First-principles data

PBEsol gives InAl3Sb3As [P3m1] (+1% biaxial strain in the (11-20) plane) a total energy per atom referenced to zero strain of 1.743 meV atom⁻¹ and an average in-plane normal stress (+ tensile, − compressive) of 1.002 GPa. PET-OMat-S (machine-learned potential) predicts that PtIrSr2Si2 [P-4m2] (+3.6% shear strain between [100] and [001]) has a total energy per atom referenced to zero strain of 3.118 meV atom⁻¹ and a shear stress τ of 0.319 GPa.